UNi2In [Fm-3m, No. 225], (001) plane strained biaxially by +2.4%; DFT (PBEsol); density of electronic states g(E) within roughly 0.2 eV on either side of the Fermi level: 1.562 states/eV per atom; average electron speed at the Fermi level: 1.751 10⁵ m/s; E_strained − E_unstrained: 14.40 meV/atom; mean in-plane stress (negative in compression): 5.811 GPa
Au2AgCu2Zn2 [C2/m, No. 12]; HSE06 hybrid DFT; density of electronic states g(E) within roughly 0.2 eV on either side of the Fermi level: 0.232 states/eV per atom
Pd3Cu3Sn2 [Pmmm]; HSE06 hybrid DFT; density of electronic states g(E) within roughly 0.2 eV on either side of the Fermi level: 0.340 states/eV per atom
TiMo2Se6 [P3m1, No. 156], +5.4% shear deformation between [1-100] and [11-20]; GFN1-xTB (tight binding); density of electronic states g(E) within roughly 0.2 eV on either side of the Fermi level: 0.535 states/eV per atom; E_strained − E_unstrained: 6.630 meV/atom; shear stress component: 2.077 GPa
TiCuFeAl [F-43m, No. 216]; DFT (PBEsol); density of electronic states g(E) within roughly 0.2 eV on either side of the Fermi level: 0.784 states/eV per atom; average electron speed at the Fermi level: 3.233 10⁵ m/s; Voigt–Reuss–Hill shear modulus: 68.45 GPa; VRH-averaged elastic modulus E: 181.6 GPa; C11: 224.4 GPa; C12: 150.0 GPa
SnPbAs2 [R3m, No. 160], +3.6% shear deformation between [11-20] and [1-100]; TPSS; density of electronic states g(E) within roughly 0.2 eV on either side of the Fermi level: 0.465 states/eV per atom; average electron speed at the Fermi level: 7.569 10⁵ m/s
Ir2CdGa [Fm-3m, No. 225]; TM; density of electronic states g(E) within roughly 0.2 eV on either side of the Fermi level: 0.277 states/eV per atom; average electron speed at the Fermi level: 8.570 10⁵ m/s
Mn3VRh4 [Im-3m]; HISS; density of electronic states g(E) within roughly 0.2 eV on either side of the Fermi level: 0.388 states/eV per atom; spin polarization around the Fermi energy: 4.28 %; largest atomic spin magnetic moment: 4.239 μB